Q: What does sX-LDA give for intermetallic HfPdAgAl (F-43m)?
A: The calculated bandgap energy is 0.00 eV.

Q: What does HSE give for intermetallic Cu3Al5 (P2/m)?
A: The calculated bandgap energy is 0.00 eV.

Q: What does PBE0@PBE give for Rb2AgBiCl6 (Fm-3m)?
A: The calculated bandgap energy is 3.55 eV.

Q: What does r²SCAN give for the zirconium tungsten nitride Zr3WN4 (Pmm2)?
A: The calculated bandgap energy is 0.00 eV.

Task: estimate the WC result for HgCd5S3Se3 (P3m1).
Answer: calculated bandgap energy 0.19 eV

Q: What does HSE give for Pt4Si3Ge5 (P-43m)?
A: The calculated bandgap energy is 0.00 eV.

Task: estimate the N12 result for weberite-type TaLa3O7 (ε_[100] = -1%, uniaxial).
Answer: calculated bandgap energy 3.51 eV
In the lab, unstrained TaLa3O7 (orthorhombic weberite, Cmcm) shows a band gap of 4.6 eV.

Task: estimate the r²SCAN result for the calcium gold bismuth arsenide Ca4Au4Bi3As (Imm2).
Answer: calculated bandgap energy 0.00 eV

Q: What does HSE give for the lead telluride PbTe2 (Pnnm)?
A: The calculated bandgap energy is 0.78 eV.

Task: estimate the OFR2 result for the platinum iridium silicide Pt3IrSi2 (P-4m2).
Answer: calculated bandgap energy 0.00 eV

Q: What does HSE give for intermetallic BaTl2 (Imma)?
A: The calculated bandgap energy is 0.00 eV.

Task: estimate the revPBE0 result for Mg3Cd4Se2Te5 (R3m) (with the lattice vectors of Hg4Mg3Se2Te5).
Answer: calculated bandgap energy 2.17 eV

Task: estimate the LDA result for Cu2GeS2Se (Imm2) ((001) biaxial strain, ε = +0.5%).
Answer: calculated bandgap energy 0.00 eV

Task: estimate the CAM-B3LYP result for MgCd3Se2Te2 (P3m1).
Answer: calculated bandgap energy 3.77 eV

Task: estimate the HSE result for the bismuth gallium fluoride BiGaF6 (R-3) ((11-20) biaxial strain, ε = +0.5%).
Answer: calculated bandgap energy 6.18 eV

Q: What does GGA-PBEsol give for intermetallic ZrV2 (I4/mmm)?
A: The calculated bandgap energy is 0.00 eV.
In the lab, ZrV2 (Fd-3m) shows a band gap of 0 eV (a metal, no gap).

Q: What does HSE12s give for cubic MoBaO3 (uniaxially strained by +1% along [001], zero transverse strain)?
A: The calculated bandgap energy is 0.00 eV.

Q: What does HSE give for pyrochlore scandium disilicate ((111) biaxial strain, ε = -3%)?
A: The calculated bandgap energy is 5.48 eV.

Task: estimate the LDA result for LuBa2PO6 (Fm-3m).
Answer: calculated bandgap energy 4.74 eV

Task: estimate the HSE result for LiCd2AlSe4 (I-4) (at 8 GPa).
Answer: calculated bandgap energy 3.09 eV

Task: estimate the HSE12 result for ZnZrTa (Cmme).
Answer: calculated bandgap energy 0.00 eV

Task: estimate the HSE result for the rubidium indium gallium sulfide Rb2InGaS4 (P2/m).
Answer: calculated bandgap energy 2.43 eV

Q: What does LAK give for AlGaB2N4 (R3m) ((0001) biaxial strain, ε = +1%)?
A: The calculated bandgap energy is 3.80 eV.

Q: What does AM05 give for Mg2PbSeTe2 (Cm)?
A: The calculated bandgap energy is 1.49 eV.

Q: What does revTPSS give for intermetallic MgAuCuGa (F-43m)?
A: The calculated bandgap energy is 0.00 eV.

Q: What does r²SCAN give for intermetallic MgNiCuZn (F-43m)?
A: The calculated bandgap energy is 0.00 eV.

Q: What does PBE0 give for the magnesium cadmium mercury selenide MgCdHg2Se4 (I-42m) (ε_[100] = -1.6%, uniaxial)?
A: The calculated bandgap energy is 1.67 eV.

Task: estimate the sX-LDA result for NiRhF6 (R-3).
Answer: calculated bandgap energy 2.75 eV

Q: What does HSE give for intermetallic Fe3CoSn8 (P422) (remark: doubtful: the cell isn't fully relaxed)?
A: The calculated bandgap energy is 0.00 eV.

Q: What does HSE give for TlLaOSe2 (Aem2) (with the lattice vectors of LaInOSe2)?
A: The calculated bandgap energy is 1.47 eV.

Task: estimate the B1WC result for the indium gallium nitride InGa2N3 (Imm2).
Answer: calculated bandgap energy 1.76 eV

Task: estimate the PBEsol+SOC result for intermetallic Pd3CuIn2 (P4/mmm).
Answer: calculated bandgap energy 0.00 eV